{"compound": "As on Ga's site with added H near the interface of Al2O3 on As-terminated In0.5Ga0.5As(001)", "system": "5.5 Å into the In0.5Ga0.5As from its upper (001) interface with Al2O3, arsenic-terminated (interface 1)", "method": "HISS", "remark": "one site in one model; a metastable level in HSE06; the same calculation in HSE06 missed its lab check", "0/-1 trap level above the In0.5Ga0.5As valence band edge [eV]": 0.80}